First-principles data

β-BeO; SCAN+rVV10; calculated widest DOS gap near the Fermi level E<sub>F</sub>: 8.070 eV; calculated ε(lowest unoccupied) − ε(highest occupied): 8.070 eV [experiment: BeO (P63mc): band gap 10.6 eV]
Rb2TeO2F4 in I4/m, (101) surface, 5.1 Å film; PBEsol; surface formation energy: 0.10 J/m²
MgAg3 in P63/mmc, (0001) surface, 7.1 Å film; BEEF-vdW (remark: doubtful: it includes the strain energy of another functional's geometry); surface formation energy: 0.75 J/m²
TiZr<sub>2</sub>S<sub>3</sub>Se<sub>3</sub> in R3; TASK; median energy of optical excitations: 3.620 eV
HfCaGeO<sub>5</sub> in C2/c, N<sub>O</sub> (site 1 of 3), substituted fraction x = 1/20; RS-DDH; calculated widest DOS gap near the Fermi level E<sub>F</sub>: 4.071 eV; calculated ε(lowest unoccupied) − ε(highest occupied): 4.071 eV; net μ<sub>spin</sub> per cell: 1 Bohr magnetons; maximum site-projected spin moment: 0.715 Bohr magnetons
Pb3SnS4 in Cmmm, In substituting for Pb (site 2 of 2), 1 in 12; WC (remark: doubtful: it includes the strain energy of another functional's geometry); energy of substitution: 0.43 eV
Li4Al3GaSe8 in I-4m2; r2SCAN; CBM effective mass: 0.24 m_e
ScZnCrO4 in Imma, neutral Zn-on-Cr antisite, 28-atom cell; PBE0 (remark: doubtful); calculated widest DOS gap near the Fermi level E<sub>F</sub>: 2.144 eV
InAu<sub>4</sub>Sc<sub>2</sub>Mg(11-20) surface in R-3m, 11.7 Å thick layer; SOGGA; work function: 4.01 eV
TaSi<sub>2</sub> in P3<sub>2</sub>12, Y<sub>Ta</sub>, substituted fraction x = 1/9; r2SCAN; a: 4.823 Å; c-axis lattice parameter: 6.640 Å; average distance from the dopant site to its 10 nearest neighbors: 2.793 Å; ΔV/V (per-atom volumes): 3.057 %
Zn6Se5Te in Cm, neutral Se vacancy (site 1 of 5), 36-atom cell, from the pure elements; r2SCAN; energy of formation: 3.79 eV
CeSrI<sub>4</sub> in C2/c; LDA; density of electronic states g(E) within roughly 0.4 eV on either side of the Fermi level: 1.499 states/eV per atom; degree of spin polarisation around E<sub>F</sub>: 84.01 %; maximum site-projected spin moment: 1.255 Bohr magnetons
W<sub>2</sub>Ta<sub>2</sub>SSe<sub>7</sub> in P3m1, Bi<sub>Se</sub> (site 3 of 7), substituted fraction x = 1/21; r2SCAN; density of electronic states g(E) within roughly 0.4 eV on either side of the Fermi level: 0.477 states/eV per atom
NiRuSrO<sub>6</sub> in P312; PBEsol; K<sub>0</sub>: 104 GPa
Ag<sub>2</sub>Au<sub>4</sub>La in I4/mmm; r2SCAN; average volume per atom: 20.2 Å3/atom
MnBr<sub>2</sub> in P6<sub>3</sub>mc, nanosheet, 1 layer thick; LDA; net magnetic moment μ: 1.67 Bohr magnetons per atom
Al<sub>3</sub>Ga<sub>2</sub>Sr<sub>2</sub>Ba in P6<sub>3</sub>/mmc, Hg<sub>Ga</sub>, substituted fraction x = 1/8; optB88-vdW; density of electronic states g(E) within roughly 0.4 eV on either side of the Fermi level: 0.453 states/eV per atom
RuMo<sub>2</sub>Nb<sub>3</sub>, thin (010)-oriented layer, slab thickness ca. 14 Å, Miller indices {110} in the underlying cubic lattice, Co substitution at the outermost Ru positions; r2SCAN; density of electronic states g(E) within roughly 0.2 eV on either side of the Fermi level: 0.688 states/eV per atom; degree of spin polarisation around E<sub>F</sub>: -2.56 %
HfSeTe in C2/m, nanosheet, 2 layers thick; LDA; work function: 5.14 eV
AlNiPdRh(110) surface in F-43m, 4.2 Å thick layer; HSE06 (remark: doubtful); work function: 4.58 eV
TiN<sub>3</sub>Cl<sub>3</sub> in P-1, neutral V<sub>Cl</sub> (site 2 of 3), supercell size: 28 atoms; rVV10; net μ<sub>spin</sub> per cell: 1 Bohr magnetons; maximum site-projected spin moment: 0.437 Bohr magnetons
TiCoNiCu in F-43m, Pt substituting for Ni, 1 in 8; HSE06; energy of substitution: -1.05 eV
ordered CdSe<sub>0.5</sub>Te<sub>0.5</sub> in I-42d; SevenNet-l3i5 (machine-learned potential); K<sub>0</sub>: 37 GPa
corundum-type V<sub>2</sub>O<sub>3</sub> in R-3c, Mn<sub>V</sub>, doped with 25% manganese; SOGGA; density of electronic states g(E) within roughly 0.4 eV on either side of the Fermi level: 0.707 states/eV per atom; degree of spin polarisation around E<sub>F</sub>: 68.06 %; net μ<sub>spin</sub> per cell: 9.991 Bohr magnetons; maximum site-projected spin moment: 4.178 Bohr magnetons
zinc-blende InP in F-43m, Lu<sub>In</sub>, substituted fraction x = 1/16; PBEsol; energy of substitution: -1.19 eV
Al<sub>6</sub>CoRh<sub>2</sub>Ru<sub>3</sub> in Immm, neutral V<sub>Rh</sub>, supercell size: 24 atoms; optB86b-vdW; density of electronic states g(E) within roughly 0.4 eV on either side of the Fermi level: 0.415 states/eV per atom
IrCs<sub>3</sub>F<sub>6</sub>(010) surface in C2/m, 12.8 Å thick layer; r2SCAN; EA: 1.01 eV
In<sub>2</sub>ZnS<sub>4</sub> in R3m, nanosheet, 2 layers thick; r2SCAN+D3(BJ); cleavage energy E<sub>cl</sub>: 0.68 J/m²
ZnBa<sub>2</sub>NSb in P2<sub>1</sub>/m; r2SCAN; average volume per atom: 28.8 Å3/atom
Zn<sub>3</sub>NbTi<sub>2</sub> in P4/mmm, Ta<sub>Ti</sub>, substituted fraction x = 1/8; HSE12; density of electronic states g(E) within roughly 0.4 eV on either side of the Fermi level: 0.481 states/eV per atom
Co<sub>12</sub>Ti<sub>3</sub>Ta in Immm; PET-OMat-S (machine-learned potential); Hill shear modulus: 78.48 GPa; E<sub>VRH</sub>: 205.8 GPa; Γ-point frequency of the computational cell's topmost phonon branch: 265.5 1/cm; TiCo<sub>3</sub>–TaCo<sub>3</sub> mixing energy (I4/mmm endmembers as reference): 2.359 meV atom⁻¹; Poisson's ratio ν<sub>H</sub> in the Hill approximation: 0.311; polycrystalline longitudinal sound velocity: 5.619 km/s
TiCu2Al in Fm-3m, Re substituting for Cu, 1 in 16; vdW-DF3-opt1 (remark: doubtful: it includes the strain energy of another functional's geometry); energy of substitution: 0.21 eV